Simulation summary

When the etch step *Al + *OH + HCl(g) → *Al-Cl + H2O(g) (HCl turning OH into H2O) on hydroxylated α-Al2O3(1-102), with 4.1 terminal OH and 4.1 bridging OH per nm² (1.22 nm² cell) is calculated with HSE06-D3(BJ)//r2SCAN+rVV10 (remark: not checked against measurements; a better way to the gas may need less; no saddle was found), the overall barrier (largest rise from any state to a later one, desorption included) is 1.58 eV.
When inward hopping of N at the W (100) facet (1.2 × 10¹⁴ N atoms/cm², from the preferred adsorption site to the preferred site up to 2.15 Å below the surface) is calculated with rev-vdW-DF2 (remark: this method missed its lab check), the overall barrier (without zero-point energy) is 4.51 eV, the zero-point correction to the barrier is 0 eV and the rate prefactor (300 °C) is 5.1e+12 s⁻¹.
When the ligand transfer F* + Ga(NMe2)3 → NMe2* + GaF(NMe2)2, which hands NMe2 to a top In atom (originally bonded to 3 O and 3 F) on bixbyite-structure In2O3(111) fluorinated to 3.4 F per nm² (1.78 nm² supercell) is calculated with RPBE//r2SCAN+rVV10 (remark: r2SCAN+rVV10 missed its lab check on barriers; a higher saddle may lie on the way; its electronic state is in doubt; the product has a lower form; the reagent may bind far more strongly at the surface's O), the overall barrier (largest rise from any state to a later one, desorption included) is 2.26 eV.
We ran rev-vdW-DF2//r2SCAN+rVV10 on the reaction O-H* + Ta(NMe2)5 → O-Ta(NMe2)4* + HNMe2 (first ligand exchange) on amorphous HfO2 surface with an OH density of 6.7 nm⁻² (1.19 nm² supercell) (remark: r2SCAN+rVV10 missed its lab check on barriers; a barrierless path may exist; one patch of a glass that a learned potential made; the path ends above the lowest product, and the step's own rise may be far lower) and found that its overall barrier (largest rise from any state to a later one, desorption included) is 0.27 eV.
When the etch step *Ir + *OH + HBr(g) → *Ir-Br + H2O(g) (HBr turning OH into H2O; once the site has reacted with 1 HBr) on Ir(111) with a (2×2)-O adlayer at 0.25 ML in fcc hollows (1.02 nm² supercell) is calculated with r2SCAN+rVV10 (remark: not checked against measurements; a higher saddle may lie on the way; no saddle was found; the barrier from the intact adsorbed state is unknown; the reference surface relaxed to a lower form), the overall barrier (largest rise from any state to a later one, desorption included) is 0.68 eV.
When outward hydrogen transport at the (100)-oriented copper surface (weakest-bound of 9 H adatoms per supercell (15.4 atoms/nm²), from its preferred site 2.15 to 4.3 Å below the surface to its preferred subsurface site in the top 2.15 Å, others still adsorbed) is calculated with r2SCAN+rVV10 on rescaled rev-vdW-DF2 geometries (remark: not checked against measurements; metastable, as a structure with another adatom moved lies lower; the saddle leads to a state with another adatom moved), the overall barrier (without zero-point energy) is 0.29 eV.
When diffusion of subsurface H toward the stepped Rh(211) surface (weakest-bound of 7 H adatoms per supercell (9.9 atoms/nm²), from its preferred site 2.15 to 4.3 Å below the surface to its preferred subsurface site in the top 2.15 Å, others still adsorbed) is calculated with rev-vdW-DF2 (remark: not checked against measurements), the overall barrier (without zero-point energy) is 0.36 eV, the zero-point correction to the barrier is 0.08 eV and the rate prefactor (300 °C) is 5.8e+12 s⁻¹.
We ran rev-vdW-DF2//r2SCAN+rVV10 on the ligand transfer F* + HBr → Br* + HF, which hands Br to a top In atom (originally bonded to 6 F) on InF3 (01-12) surface (1.17 nm² supercell) (remark: r2SCAN+rVV10 missed its lab check on barriers; a more strongly bound state lies off this path) and found that its overall barrier (largest rise from any state to a later one, desorption included) is 0.53 eV.
When the etch step *Sn + *OH + HCl(g) → *Sn-Cl + H2O(g) (HCl turning OH into H2O; once the site has reacted with 1 HCl) on bare rutile SnO2(110) slab (cell area 1.29 nm²) is calculated with r2SCAN+rVV10 (remark: not checked against measurements; a better way to the gas may need less; no saddle was found; sensitive to the slab's thickness), the overall barrier (largest rise from any state to a later one, desorption included) is 2.27 eV.
We ran HSE06-D3(BJ)//r2SCAN+rVV10 with a CCSD(T) cluster correction on the etch step (*N)2(*NH)SiH + HF(g) + NH3(g) → (*N)(*NH)SiHF + *NH + NH3(g) (HF breaking the Si-N back bond (to *N), with NH3 as the proton's relay) on β-Si3N4(0001) surface with 6.0 Si-H and 6.0 NH groups per nm² (cell area 1.50 nm²) (remark: r2SCAN+rVV10 missed its lab check on barriers; a better way to the gas may need less) and found that its overall barrier (largest rise from any state to a later one, desorption included) is 1.22 eV.
We ran BEEF-vdW on rescaled rev-vdW-DF2 geometries on outward oxygen transport at the (10-11)-oriented ruthenium surface (weakest-bound of 10 O adatoms per supercell (15.1 atoms/nm²), from its preferred site 2.15 to 4.3 Å below the surface to its preferred subsurface site in the top 2.15 Å, others still adsorbed) (remark: not checked against measurements) and found that its overall barrier (without zero-point energy) is 0.94 eV.
When O penetration into C49-TiSi2 through its Si-terminated (021) surface (axes a < c < b, 1.2 O atoms/nm², from its most stable site on the surface to that up to 2.37 Å deep) is calculated with BEEF-vdW on rescaled rev-vdW-DF2 geometries (remark: not checked against measurements; the real surface would probably be partly covered by its own adatoms; the saddle leads to a state with a displaced host atom), the overall barrier (without zero-point energy) is 2.72 eV.